Simulation summary

Crystal & Case & Method & Remark & Result \\
\hline
vacancy-compensated P42/nmc HfO2 with 6.25 cation% Y and 1.56% of the O sites empty (dopants filling adjacent cation layers in sequence, layer normal along c of the polar phase) & stress-free, Hf30Y2O63 cell & r2SCAN+rVV10 & the cell is held, and may deform if free & effective polar phonon wavenumber 172 cm⁻¹ \\
Zn_Sn substitutional impurity in free-standing monolayer SnS with a puckered honeycomb lattice & - & r2SCAN+rVV10 with spin–orbit coupling & an unsure charge correction; such values missed their lab check & trap level Et − Ev (+2/0) -0.20 eV; trap depth Ec − Et (+2/0) 1.98 eV; CTL (+2/0) w.r.t. vacuum -5.16 eV \\